r²SCAN run on trigonal V3Ti3C2N4 [No. 156] finished: average DOS within approximately ±0.4 eV of the Fermi level = 0.465 states/eV per atom
r²SCAN run on Cr6AlGe [Pm-3], on the lattice of Mo6AlGe finished: average DOS within approximately ±0.2 eV of the Fermi level = 0.815 states/eV per atom
GGA-PBEsol run on monoclinic La3Rb3S3Te2Se [No. 8], with the lattice vectors of K3La3S3Te2Se finished: static k value = 12.2
DFT-LDA run on orthorhombic Al2NiAu2Zr3Mg [No. 38] finished: average DOS within approximately ±0.2 eV of the Fermi level = 0.647 states/eV per atom